Computed values

GeSi6C6Sn (Cm), neutral C vacancy (site 4 of 6), 28-atom cell, from the pure elements by HSE06 hybrid DFT (remark: doubtful: it includes the strain energy of another functional's geometry) => ΔEf 4.18 eV
monoclinic Mn3Pt5 (P2/m), neutral vacant Pt site (site 4 of 4), 32-atom simulation cell, Mn-rich chemical potentials by MACE-MPA-0 (machine-learned potential) => ΔEf 1.26 eV
cubic Sc2FePt (Fm-3m), neutral vacant Sc site, relative to the pure elements, supercell of 32 atoms by r2SCAN meta-GGA => ΔEf 3.92 eV
HfTaV2Ge2 (P4mm), neutral Hf-on-V antisite, 24-atom cell, from the pure elements by HSE06 hybrid DFT (remark: doubtful: it includes the strain energy of another functional's geometry) => ΔEf 0.80 eV